Q: What does hybrid DFT (HSE06) give for Ge_Sb in ordered AlSb0.5As0.5 (P-4m2) (atomically ordered alloy)?
A: The closest germanium–aluminum distance, charge state 0 is 2.46 angstrom, the magnitude of the Ge displacement from its lattice site for defect charge 0 is 0.09 angstrom, the closest germanium–aluminum distance, charge state -1 is 2.44 angstrom and the magnitude of the Ge displacement from its lattice site for defect charge -1 is 0.00 angstrom.